Calculated properties

HSE06 + Boltzmann transport with a constant mean free path run on orthorhombic Zn11Y3 (Immm), r2SCAN structure, axes a < b < c (remark: the same calculation in r2SCAN missed its lab check; a component's sign depends on the scattering that is assumed) finished: ordinary Hall coefficient for B ∥ a and ω_cτ ≪ 1 at 295 K (R_H < 0 for electrons) = 5.94 ×10⁻¹⁰ m³/C, ordinary Hall coefficient for B ∥ b and ω_cτ ≪ 1 at 295 K (R_H < 0 for electrons) = -0.342 ×10⁻¹⁰ m³/C, ordinary weak-field Hall coefficient at 295 K with the field along the c axis (negative for electron-like carriers) = 0.890 ×10⁻¹⁰ m³/C, 295 K ordinary Hall coeff. (low field, avg. over directions, − for electrons, + for holes) = 2.16 ×10⁻¹⁰ m³/C